DFT results

Br₉C₇N [Fdd2]
functional: r²SCAN+D3(BJ)
theoretical density: 3.396 g/cc
average nearest-neighbor distance: 1.683 Å
lattice parameter along the a axis: 17.37 Å
cell parameter along the b axis: 19.15 Å
unit cell dimension c: 9.612 Å
mean first-shell distance at the Br site: 1.931 Å

GaS₃Sb [R3m]
functional: HSE06+D3
theoretical density: 4.437 g/cc
average nearest-neighbor distance: 2.525 Å
lattice parameter along the a axis: 3.693 Å
unit cell dimension c: 27.35 Å
average distance from the Sb site to its 6 nearest neighbors: 2.711 Å

GdInSe2 [R-3m]
functional: PBEsol
theoretical density: 6.455 g/cc
average nearest-neighbor distance: 2.958 Å
lattice parameter along the a axis: 4.104 Å
unit cell dimension c: 22.75 Å
average distance from the In site to its 6 nearest neighbors: 3.211 Å

Bi₂OSeSr₅ [P4/mmm]
functional: r²SCAN
remark: doubtful: two programs disagree under PBEsol
theoretical density: 5.442 g/cc